Computed values

crystal; space group; system; theory; remark; result
orthorhombic IrLi3O4; Cmmm, no. 65; -; OFR2; not the ground state; "density of states within about 0.2 eV of the Fermi level 0.120 states/eV per atom; spin polarisation near the Fermi level -57.67 %; largest spin moment on one atom 1.016 μB"
tetragonal Zn3AuPd2; P4/mmm, no. 123; (001) biaxial strain, ε = +1.5%; revTPSS; -; density of states within about 0.2 eV of the Fermi level 0.326 states/eV per atom
CuPSe; Pmn21; -; revTPSS; -; density of states within about 0.2 eV of the Fermi level 0.410 states/eV per atom
hexagonal Al3Ni2La; P6/mmm, no. 191; -; LDA (VWN); -; density of states within about 0.2 eV of the Fermi level 0.659 states/eV per atom
tetragonal Ag3Zr2; P4/nmm, no. 129; under biaxial strain of +2% in the (100) plane, other dimensions fixed; r²SCAN; -; "density of states within about 0.2 eV of the Fermi level 0.605 states/eV per atom; energy relative to the unstrained cell 11.31 meV/atom; mean in-plane stress, positive in tension 4.481 GPa"
CoInSi; P21/m; +3% biaxial strain in the (010) plane; HSE06; -; "density of states within about 0.2 eV of the Fermi level 0.417 states/eV per atom; energy relative to the unstrained cell 16.18 meV/atom; mean in-plane stress, positive in tension 5.436 GPa"
orthorhombic Al2AgRu2Ti; Cmmm, no. 65; -; HSE06; -; density of states within about 0.2 eV of the Fermi level 0.416 states/eV per atom
HfPtSSe3; P3m1; at 6 GPa; r2SCAN+SOC; -; density of states within about 0.2 eV of the Fermi level 0.127 states/eV per atom
SrGa6; P4/mmm; -; BLYP; -; density of states within about 0.2 eV of the Fermi level 0.346 states/eV per atom
tetragonal Cu2AgAu3; P4/mmm, no. 123; -; WC; -; density of states within about 0.2 eV of the Fermi level 0.300 states/eV per atom
tetragonal ordered Hf0.5Ti0.5Al; P4/mmm, no. 123; shear strain of +1.5% between the [001] and [110] directions; r²SCAN; -; "density of states within about 0.2 eV of the Fermi level 0.718 states/eV per atom; mean Fermi velocity 4.572 10⁵ m/s; energy relative to the unstrained cell 1.425 meV/atom; shear stress 1.750 GPa"
hexagonal IrNbP; P-62m, no. 189; in the unit cell of ZrIrP; HSE06; -; density of states within about 0.2 eV of the Fermi level 0.438 states/eV per atom
tetragonal FeAs2; I4/mcm, no. 140; -; PBEsol; -; density of states within about 0.2 eV of the Fermi level 0.623 states/eV per atom
NbPd2Al; P4/mmm; at 8 GPa; LDA; -; "density of states within about 0.2 eV of the Fermi level 0.551 states/eV per atom; mean Fermi velocity 4.910 10⁵ m/s"
cubic Hf3MgC; Pm-3m, no. 221; in the unit cell of MgTi3C; BLYP; -; density of states within about 0.2 eV of the Fermi level 0.413 states/eV per atom
tetragonal Ni2Ru2Mo; I4mm, no. 107; shear strain of +3% between the [001] and [110] directions; HSE06; -; "density of states within about 0.2 eV of the Fermi level 0.802 states/eV per atom; energy relative to the unstrained cell 6.454 meV/atom; shear stress 5.454 GPa"